| Compound | Symmetry | Functional | Remark | E$_{f}$ [eV per atom] |
|---|---|---|---|---|
| orthorhombic CsAgPdSe$_{2}$ | Imm2 | HSE06 hybrid DFT | - | -0.53 |
| cubic Mo$_{7}$Ru | Im$\bar{3}$m | HSE06 hybrid DFT | - | 0.09 |
| Rb2AuCuSe2 | C2/m | PET-OMAD-S+D3(BJ) (machine-learned potential) | - | -0.59 |
| trigonal ZnBi$_{2}$S$_{4}$ | P$\bar{3}$m1 | r²SCAN+D3(BJ) | - | -0.42 |
| trigonal MgPtF$_{6}$ | P$\bar{3}$1c | SevenNet-0 (machine-learned potential) | - | -2.13 |
| orthorhombic Mo$_{2}$NbW$_{5}$ | Cmmm | optPBE-vdW | - | -0.03 |
| rhombohedral BeZn$_{6}$Se$_{7}$ | R3m | r2SCAN meta-GGA | - | -0.84 |
| monoclinic MgHgS$_{2}$ | C2/c | SCAN+rVV10 | - | -0.93 |
| orthorhombic TaTiNb$_{5}$Pd | Immm | optB88-vdW | doubtful: it includes the strain energy of another functional's geometry | -0.05 |
| rhombohedral BaMnFeP$_{2}$O$_{8}$ | R3 | r2SCAN meta-GGA | not the ground state; doubtful: two programs disagree under PBEsol | -2.52 |
| InAl4N2As3 | R3m | SevenNet-0 (machine-learned potential) | - | -0.36 |
| Cs3SF | Pm-3m | TM | - | -1.71 |
| monoclinic Co$_{4}$Pd$_{3}$Fe$_{2}$ | C2/m | PET-OMat-S (machine-learned potential) | - | 0.03 |
| cubic Cd$_{3}$PbTe$_{4}$ | Pm$\bar{3}$m | MS1 | - | -0.27 |
| Y5Mo2S12 | C2/m | DFT (PBEsol) | - | -1.57 |
| trigonal Pb$_{5}$SnS$_{3}$Te$_{3}$ | P3m1 | r2SCAN meta-GGA | - | -0.52 |